DFT results

According to r2SCAN+rVV10, atomic F adsorbed on amorphous SiO2 with 4.1 Si-CH3 per nm² (surface coverage 0.69 /nm²) (remark: one small patch, and a learned potential made the glass; at best metastable, as a reacted form is lower in r2SCAN+rVV10) has a shortest bond from adsorbate F to surface Si of 1.60 Å.
According to r2SCAN+rVV10, F₂ on the 2×1 Si(100) surface, each dimer half OH- and half H-terminated, with the OH ends all on one side of the row (coverage 0.85 per nm², reacted: split into 2 × F (on Si), 1 F-F bond opened) has a shortest bond from adsorbate F to surface Si of 1.60 Å.
According to rev-vdW-DF2, atomic F adsorbed on Ru/Si-terminated CsCl-type RuSi(110) has a shortest F–Si bond length between adsorbate and surface of 1.64 Å.